Computed values

At the r2SCAN level, BiY$_2$ [#139] shows a magnetization M of 0.42 μ_B/atom. According to r2SCAN, Ba2CuO2(OH)2 [P21/m] has a magnetization M of 0.00 μ_B/atom.